a-In–Ga–Zn–O with cation ratio In:Ga:Zn = 1:1:4, O atom (bonded to 1 In and 3 Zn; 3.00 Å from the defect) at an O vacancy with one H 3.8 Å away (charge -1; as H on metal; the missing O was bonded to 1 In, 1 Ga and 2 Zn; the metals nearest to the vacant site are Zn at 1.6 Å, In at 1.6 Å, Zn at 2.1 Å, Zn at 2.4 Å and Ga at 2.9 Å)
functional: DFT-r2SCAN
remark: such values missed their lab check; a learned potential made the glass; it may ionize in a larger cell; metals trap two of the electrons, and in HSE06 such forms are almost never as stable as charge +1
oxygen-17 quadrupolar coupling C_Q: -0.99 MHz
quadrupolar asymmetry: 0.21

α-cristobalite SiO2(101) surface with 4.9 single silanol groups per nm², band of the Zr-Cl stretch of Cl bonded to Zr (one mode per cell) at the reacting site after the step Hf-O-H* + ZrCl4 → Hf-O-ZrCl3* + HCl (earlier: HfCl4 binds at O-H and loses Cl as HCl, then H2O replaces the grafted group's Cl with OH, releasing HCl (three times)), in-plane cell area of 1.6 nm²
functional: DFT-PBEsol
remark: such values missed their lab check in r2SCAN+rVV10; the product may have lower forms; less sure, as it couples to atoms that were held
vibrational frequency in the harmonic approximation: 300 cm-1

first intermediate in the aqueous cleavage of the Si-Si bond of SiH3-SiH3 (a cluster model of silicon) by F⁻, 1 further explicit water, etchant at 1 mol/L, associative path; at this point: adduct
functional: ωB97M-V/SMD//B3LYP-D4
Wiberg bond order between the central Si and the leaving Si: 0.98
intrinsic atomic orbital (IAO) charge on the Si center: 0.52 e
q_IAO(leaving Si): 0.35 e
bond order (Wiberg) of the new Si–F linkage: 0.21

H/Si(001)-(2×1) with rebonded SB-type steps, reaction H* + H* → H2(g) (recombinative desorption) at the two atoms of the upper terrace's last dimer (Si-H and Ge-H), A = 4.73 nm² per surface cell
functional: HSE06-D3(BJ)//r2SCAN+rVV10
remark: r2SCAN+rVV10 missed its lab check on barriers
E_act: 2.21 eV
reverse activation barrier measured from the adsorbed final state: 0.49 eV